{"formula": "HfGeSi₂O₈", "sg": "I-4m2", "xc": "PBEsol", "mean electron mass [m_e]": 0.37}
{"formula": "GeSi₂N₄", "sg": "Pm", "xc": "GFN1-xTB (tight binding)", "remark": "doubtful", "mean electron mass [m_e]": 1.32}
{"formula": "PbNb2O6", "sg": "R3", "case": "+1% biaxial strain in the (0001) plane, other dimensions held", "xc": "r²SCAN", "remark": "doubtful", "mean electron mass [m_e]": 5.78}
{"formula": "AgHgSbS₃", "sg": "Cc", "case": "cell parameters taken from AgHgAsS₃", "xc": "PBEsol", "mean electron mass [m_e]": 0.65}
{"formula": "HfZrSnS₆", "sg": "P3m1", "case": "-1% equibiaxial strain in (0001)", "xc": "PBE+D3(BJ)", "mean electron mass [m_e]": 0.51}
{"formula": "Lu₄HfO₄Se₄", "sg": "C2/m", "xc": "PBEsol", "mean electron mass [m_e]": 0.30}
{"formula": "Li₂Be₂CSe", "sg": "P4mm", "xc": "r²SCAN+D4", "mean electron mass [m_e]": 0.72}
{"formula": "Pb₄SSeTe₂", "sg": "Pmm2", "case": "-1.6% equibiaxial strain in (001)", "xc": "optB86b-vdW", "remark": "doubtful: the result may have an error that comes from the set-up or the analysis", "mean electron mass [m_e]": 0.13}
{"formula": "ScLuO₃", "sg": "R3", "xc": "r²SCAN", "mean electron mass [m_e]": 3.87}
{"formula": "HfSi₅C₆", "sg": "P3m1", "xc": "LDA", "mean electron mass [m_e]": 0.45}
{"formula": "In₄Se₃S", "case": "free-standing 2D crystal", "xc": "PBEsol", "mean electron mass [m_e]": 0.19}
{"formula": "Y₃In₂Al₂GaN₈", "sg": "Cm", "xc": "PBEsol", "mean electron mass [m_e]": 0.49}
{"formula": "BaSrTi2O6", "sg": "Fm-3m", "case": "+1.5% uniaxial strain along [111]", "xc": "PBEsol", "mean electron mass [m_e]": 0.56}
{"formula": "InGaScAlO₆", "sg": "R3", "case": "uniaxial strain ∥ [0001]: +1%", "xc": "PBEsol", "mean electron mass [m_e]": 0.35}
{"formula": "alpha-SnS", "sg": "Pnma", "case": "uniaxial strain ∥ [001]: -0.5%", "xc": "revPBE", "remark": "doubtful", "mean electron mass [m_e]": 0.18, "experiment": "unstrained SnS (Pnma): electron mass = 0.45 m_e (density-of-states, approximate)"}
{"formula": "GaS", "sg": "R3m", "xc": "MS2", "mean electron mass [m_e]": 0.45}
{"formula": "Ge3N4", "sg": "P31c", "xc": "PBEsol", "mean electron mass [m_e]": 0.26}
{"formula": "W₃MoS₈", "sg": "P-6m2", "xc": "GFN1-xTB (tight binding)", "remark": "doubtful: it relaxed to a cell whose proportions differ from the given one's by over 8%", "mean electron mass [m_e]": 0.89}
{"formula": "HfSSe", "case": "sheet", "xc": "PBE", "mean electron mass [m_e]": 0.38}
{"formula": "Ba₃WO₆", "sg": "R-3", "case": "-0.8% equibiaxial strain in (0001)", "xc": "r²SCAN", "mean electron mass [m_e]": 1.04}
{"formula": "Na3BiSbCl9", "sg": "P3m1", "xc": "PBEsol", "mean electron mass [m_e]": 0.86}
{"formula": "HfTiO₄", "sg": "P-42₁m", "xc": "PBEsol", "remark": "doubtful", "mean electron mass [m_e]": 3.47}
{"formula": "GaAlBN₃", "sg": "P3m1", "xc": "PBE", "mean electron mass [m_e]": 0.41}
{"formula": "Hf₄SnO₁₀", "sg": "C2/m", "xc": "PBEsol", "remark": "doubtful", "mean electron mass [m_e]": 2.25}